Calculated properties

PBEsol gives Pca2₁ Hf₀.₅Zr₀.₅O₂ with 12.5% Lu on cation sites, compensated by vacancies on 3.12% of O sites (stress-free, one quasi-random Hf14Zr14Lu4O62 cell, single domain, axis 1 the long one and 3 along the polarization as counted from fluorite) (remark: not checked against measurements) a piezoelectric constant e31 of 0.27 C/m2, a piezoelectric constant e32 of -0.99 C/m2, a piezoelectric constant e15 of 0.24 C/m2 and a piezoelectric constant e24 of 0.79 C/m2.
r²SCAN+rVV10 predicts that polar orthorhombic (Pca21) Hf0.5Zr0.5O2 with Sc on 12.5% of the cation sites and compensating vacancies on 3.12% of the O sites (stress-free, one quasi-random Hf14Zr14Sc4O62 cell, single domain, axis 1 the long one and 3 along the polarization as counted from fluorite) (remark: not checked against measurements) has a piezoelectric constant e31 of 1.52 C/m2, a piezoelectric constant e32 of -1.46 C/m2, a piezoelectric constant e15 of 0.14 C/m2 and a piezoelectric constant e24 of 0.90 C/m2.
PBEsol predicts that Pca2₁ Hf₀.₅Zr₀.₅O₂ with Ga on 12.5% and Nb on 12.5% of the cation sites (stress-free, one quasi-random Hf12Zr12Ga4Nb4O64 cell, single domain, axis 1 the long one and 3 along the polarization as counted from fluorite) (remark: not checked against measurements) has a piezoelectric constant e31 of -3.31 C/m2, a piezoelectric constant e32 of -2.30 C/m2, a piezoelectric constant e15 of -0.53 C/m2 and a piezoelectric constant e24 of 0.94 C/m2.
r2SCAN predicts that C-alloyed polar Pca2₁ Hf₀.₅Zr₀.₅O₂ with C on 12.5% of cation sites (stress-free, one quasi-random Hf14Zr14C4O64 cell, single domain, axis 1 the long one and 3 along the polarization as counted from fluorite) (remark: not checked against measurements) has a piezoelectric constant e31 of -0.57 C/m2, a piezoelectric constant e32 of -1.19 C/m2, a piezoelectric constant e15 of -0.17 C/m2 and a piezoelectric constant e24 of 0.42 C/m2.